1. orthorhombic ThMnB₄ [#55]: DFT-r2SCAN magnetic moment per atom 0.00 μB per atom
2. rhombohedral Al₅SiAs₄ [#160]: DFT-r2SCAN theoretical E_gap 0.00 eV